Calculated properties

Within r2SCAN meta-GGA, a pair of oxygen interstitials in Cu [Fm3̄m] (108-site supercell, pair separation 3.73 Å, 1 common host neighbor, each O coordinated by 6 Cu) is found to have a relaxation volume change ΔV_rel on pairing of 0.4 Å3, a largest displacement among the host lattice atoms of 0.25 Å, a net Bader charge of oxygen of -1.13 e and a minimum O-Cu distance of 1.87 Å.

Within r2SCAN meta-GGA, the Cu-S complex (substitutional Cu and off-center substitutional S on two Al sites) in Al [Fm3̄m] (108-site supercell, pair separation 3.11 Å, lattice-site separation 2.82 Å, no common host neighbors, S coordinated by 3 Al) is found to have a relaxation volume change ΔV_rel on pairing of 1.4 Å3, a largest displacement among the host lattice atoms of 0.13 Å, a net Bader charge of copper of -1.00 e, a minimum Cu-Al distance of 2.59 Å, an offset Δr(Cu) from the lattice site of 0.27 Å and a net Bader charge of sulfur of -1.76 e.